When the aqueous reaction H2O + GeH(GeH3)3 → GeH4 + GeH(OH)(GeH3)2 (undissociated molecules at 1 mol/L in pure water, no explicit solvent) is calculated with ωB97M-V/SMD//B3LYP-D4 (remark: checked against only a few measurements), the Gibbs free energy of reaction at 25 °C is 14.8 kJ mol⁻¹ and the electronic reaction energy is 35.4 kJ mol⁻¹.

We ran PBE0-D3(BJ)/SMD//B3LYP-D4 on the aqueous reaction H3PO4 + GaCl2(PH2)(H2O) → P(O)(OH)2(OGaCl2(H2O)) + PH3 (undissociated molecules at 1 mol/L in pure water, no explicit solvent) (remark: checked against only a few measurements) and found that its Gibbs free energy of reaction at 25 °C is -33.1 kJ mol⁻¹.

We ran ωB97M-V/C-PCM//B3LYP-D4 on the aqueous reaction SiF(NH2)2(NHSiH3) + H2O2 → SiH3(NH2) + SiF(NH2)2(OOH) (undissociated molecules at 1 mol/L in pure water, no explicit solvent) (remark: checked against only a few measurements) and found that its Gibbs free energy of reaction at 25 °C is -21.9 kJ mol⁻¹.

We ran LC-ωPBE-D3(BJ)/SMD//B3LYP-D4 on the formation of CH₃COOH and GeF(SiH₃)₂(OSiH₃) from CH₃C(O)OOH and GeF(SiH₃)₃ in aqueous solution (un-ionized molecules at 1 M in pure water, without explicit solvation) (remark: checked against only a few measurements) and found that its Gibbs free energy of reaction at 25 °C is -435.9 kJ mol⁻¹.

When the reaction H₃PO₄ + Ta(O)(OH)₂(OTa(O)(OH)₂) → Ta(O)(OH)₂(OP(O)(OH)₂) + Ta(O)(OH)₃ in aqueous solution (un-ionized molecules at 1 M in pure water, without explicit solvation) is calculated with r²SCAN-D4/SMD//B3LYP-D4 (remark: checked against only a few measurements), the Gibbs free energy of reaction at 25 °C is 3.5 kJ mol⁻¹.

We ran PBE0-D3(BJ)/SMD//B3LYP-D4 on the formation of H₂O and SiH₂(OH)(OSiH₃) from H₂O₂ and SiH₂(OH)(SiH₃) in aqueous solution (un-ionized molecules at 1 M in pure water, without explicit solvation) (remark: checked against only a few measurements) and found that its Gibbs free energy of reaction at 25 °C is -510.4 kJ mol⁻¹.

When the aqueous reaction S(O)2(OH)(OOH) + SiH(SiH3)3 → H2SO4 + Si(OH)(SiH3)3 (undissociated molecules at 1 mol/L in pure water, no explicit solvent) is calculated with PBE0-D3(BJ)/SMD//B3LYP-D4 (remark: checked against only a few measurements), the Gibbs free energy of reaction at 25 °C is -407.8 kJ mol⁻¹.

We ran r²SCAN-D4/SMD//B3LYP-D4 on the formation of CH₃COOH and GeHF₂(OSiH₃) from CH₃C(O)OOH and GeHF₂(SiH₃) in aqueous solution (un-ionized molecules at 1 M in pure water, without explicit solvation) (remark: checked against only a few measurements) and found that its Gibbs free energy of reaction at 25 °C is -428.3 kJ mol⁻¹.